First-principles data

GFN1-xTB (tight binding) predicts that a sheet of WMoS4 has an average electron effective mass of 0.49 m_e.
HSE06@PBE predicts that TaNbO$_{5}$ (C2/m, No. 12) has a calculated energy band gap of 3.70 eV.
DFT-PBEsol predicts that Ta$_{4}$Nb$_{4}$SiCN$_{4}$ (C222, No. 21) (-1.5% (001) biaxial strain) has an a of 6.212 Å, a cell length b of 8.721 Å, a lattice constant c of 6.491 Å, a mass density of 11.25 g/cc, an average distance from each atom to its closest neighbor of 2.121 Å and a distance from carbon to the closest atom in its first coordination shell of 2.096 Å.
PBE+D3(BJ) predicts that ordered WSe$_{1.25}$Te$_{0.75}$ (Cm, No. 8) (remark: doubtful: the k-points may have missed a band edge, or a crossing of bands) has a calculated energy band gap of 0.81 eV.